Crystal & Space group & Case & Theory & Remark & Result \\
\hline
gudmundite (FeSbS) & - & S monovacancy & r2SCAN with HSE06 band edges & - & zero-phonon line for electron capture in charge state +1 0.68 eV; relaxation energy for electron capture in charge state +1 0.20 eV; average vibrational quantum for electron capture by a centre of charge +1 32 meV; lower limit on the Huang–Rhys factor for electron capture by a center of charge +1 6.4; classical NMP barrier (e⁻ capture, initial charge state +1) 0.29 eV; PL peak position for radiative electron capture by the +1 charge state 0.48 eV \\
monoclinic sodium tetraiodoindate (NaInI4) & P21/c, monoclinic & (10-3)-oriented surface, terminated by Na0.5I (out of NaInI4), with Na0.5InI3 (out of NaInI4) and NaInI4 beneath, from the bulk band edges & DFT-HSE06 & - & VBM depth below vacuum 6.48 eV \\
monoclinic Zn2Ge2AsP3 & C2, monoclinic & (100)-oriented surface, terminated by half a layer of AsP, with ZnGe beneath, from the bulk band edges & DFT-HSE06 & - & VBM depth below vacuum 5.63 eV \\
TiGeTe4 & Cmc21 & - & r2SCAN+rVV10 & - & layer thickness between outermost atomic planes 7.16 Å; centre-to-centre layer separation in the crystal 8.00 Å; d_min (interlayer, atom to atom) 3.68 Å \\
stannite CuZn2GaSe4 & I-42m & (110) surface, ending in Zn2Se2 over CuGaSe2, from the bulk band edges & DFT-HSE06 & - & VBM depth below vacuum 5.92 eV \\
tetragonal Ba2NbO4 & I4/mmm, tetragonal & (101)-oriented surface, O-terminated, with Ba beneath & DFT-r2SCAN & - & work function 1.52 eV \\
As1.25Ni0.75Se3 & P21/c & random alloy & DFT-HSE06 & The cell didn't keep the structure that is given, since its atoms moved up to 1.1 Å from their sites and it was strained by 7%, so its values are those of a distorted form & calculated band-gap energy 0.33 eV \\
monoclinic Cd2Ge2As3P & C2, monoclinic & C replacing As, direct coordinates 0.25 0.26 0.72, Wyckoff symbol 4c & r2SCAN+rVV10 with HSE06 band edges & - & (0/1-) thermodynamic transition level above the valence band edge 0.02 eV; (0/1-) thermodynamic transition level below the conduction band edge 0.80 eV \\
orthorhombic ordered CdTe0.75S0.25 & Pmn21, orthorhombic & S monovacancy & DD-RSH-CAM & - & (2+/0) thermodynamic transition level above the valence band edge 0.85 eV; (2+/0) thermodynamic transition level below the conduction band edge 1.20 eV \\
Ba5Si2As & I4/mcm & neutral Si vacancy, Si-rich & DFT-r2SCAN & Another defect let the crystal relax to a form that is 6 meV per atom lower, so the crystal is unstable at 0 K, and these numbers are for the undistorted form & ΔEf 2.05 eV \\
double perovskite LiLa2IrO6 & - & (011)-oriented surface, O-terminated, with La beneath & DFT-r2SCAN & - & work function 3.82 eV \\
CaxSr1−xSnO3 (x = 0.5) & Pnma, orthorhombic & statistically disordered mixed crystal & DFT-r2SCAN & - & heat of formation -2.48 eV per atom \\